Calculations on orthorhombic CsIrPoO6 (Imma) with r2SCAN meta-GGA yield a mean Bader charge on cesium atoms of 0.92 e, a mean Bader charge on iridium atoms of 2.28 e, a mean Bader charge on polonium atoms of 2.80 e and a mean Bader charge on oxygen atoms of -1.00 e.
Calculations on monoclinic Rb2BiNpSe4 (P2/m) with HSE06 hybrid DFT yield a calculated energy band gap of 1.93 eV.